{"formula": "DyAgSn", "sg": "P63mc", "xc": "r2SCAN", "mass density [g/cm^3]": 9.13, "energy above the lowest-energy combination of other phases [meV/atom]": -87, "DOS at the Fermi level [per eV per atom]": 0.12}